## NbSi2C3 (space group P3m1)
PET-MAD-S 1.6 (machine-learned potential) results
bulk modulus B: 204 GPa

## CoFe (space group Cmmm)
DFT (PBE) results
DOS within ~0.2 eV of EF: 0.830 states/eV per atom
mean magnitude of the group velocity on the Fermi surface: 3.776 10⁵ m/s
spin polarization near EF: -62.33 %
highest spin magnetic moment among all atomic sites: 2.644 μB
expt.: CoFe (Pm-3m): ordered moment 2.9 μB (for Fe)